Calculations on La2ScGaO6 (Fm-3m, cubic) with SevenNet-l3i5 (machine-learned potential) yield a G_H of 61.73 GPa, a modulus of elasticity (Hill average) of 164.6 GPa, a single-crystal elastic constant C11 of 282.4 GPa, a single-crystal elastic constant C12 of 105.2 GPa and a single-crystal elastic constant C44 of 48.29 GPa. Calculations on MgCu4S5 (I-4, tetragonal) with PET-MAD-S 1.6 (machine-learned potential) yield a G_H of 16.85 GPa, a modulus of elasticity (Hill average) of 47.37 GPa, a single-crystal elastic constant C11 of 101.5 GPa, a single-crystal elastic constant C12 of 70.64 GPa, a single-crystal elastic constant C13 of 76.71 GPa and a single-crystal elastic constant C33 of 98.23 GPa. Calculations on zinc blende cadmium selenide (F-43m, cubic) with WC yield a G_H of 15.35 GPa, a modulus of elasticity (Hill average) of 42.00 GPa, a single-crystal elastic constant C11 of 64.67 GPa, a single-crystal elastic constant C12 of 47.26 GPa and a single-crystal elastic constant C44 of 22.44 GPa. Measurements on CdSe (F-43m) find a Young's modulus of 53 GPa (film, on GaSb (211)B substrate, nanoindentation). Measurements on CdSe (P63mc) find a shear modulus of 15.3 GPa. With PET-OMAD-S (machine-learned potential), we obtain for In3BP2As2 (Pmm2) a G_H of 33.41 GPa, a modulus of elasticity (Hill average) of 86.27 GPa, a Poisson's ratio (Voigt–Reuss–Hill average) of 0.291, an empirically predicted hardness H_V of 5.044 GPa, a longitudinal sound velocity v_l (polycrystalline) of 4.654 km/s and an aggregate shear-wave velocity V_S of 2.526 km/s.